Simulation summary

[DFT-r2SCAN] Ca2Zn (I4/mmm), (001) surface: Ea(NH₃(g) dissociative adsorption, this run's XC functional) = 0.24 eV, ΔE‡(NH₃* dissociation, this run's XC functional) = 0.89 eV, transition state energy ETS of NH₃ cleavage (this trial's XC functional) = 0.24 eV, ΔE_ads (molecularly adsorbed NH₃, this calculation's functional) = -0.65 eV, dissociative adsorption energy of NH₃ (adjacent fragments) with the functional used in this run = -1.70 eV